Calculated properties

Compound  Space group  Case  Functional  Remark  Result
rutile GeO2  P42/mnm  Pt_Ge  r²SCAN  the spin is unsure  number of unpaired electrons (q = +1) 1; number of unpaired electrons (q = 0) 0.0; Pt local moment for q = +1 (PAW sphere) 0.35 Bohr magnetons
AlGaSb2  P-4m2  Co_i, ordered alloy  r2SCAN+rVV10  a lower state may be missing  number of unpaired electrons (q = +1) 2; number of unpaired electrons (q = 0) 1; Co local moment for q = +1 (PAW sphere) 1.85 Bohr magnetons; Co local moment for q = 0 (PAW sphere) 1.23 Bohr magnetons
B-Nb2O5  C2/c  Re_Nb  r²SCAN  the spin is unsure  number of unpaired electrons (q = +2) 0.0; number of unpaired electrons (q = +1) 1; number of unpaired electrons (q = 0) 2; number of unpaired electrons (q = -1) 3; number of unpaired electrons (q = -2) 0.0; number of unpaired electrons (q = -3) 1
hexagonal MoTe2  -  O_i  r2SCAN+rVV10  the spin is unsure; a lower state may be missing  number of unpaired electrons (q = 0) 0.0; number of unpaired electrons (q = -1) 1; O local moment for q = -1 (PAW sphere) 0.00 Bohr magnetons